Simulation summary

When trigonal Ba₃Nb₂MoO₉ [P3̄m1] is calculated with r2SCAN+U, the rms displacement along one axis at 298 K (Ba) is 0.077 Å, the rms displacement along one axis at 298 K (Nb) is 0.053 Å, the rms displacement along one axis at 298 K (Mo) is 0.051 Å and the rms displacement along one axis at 298 K (O) is 0.080 Å.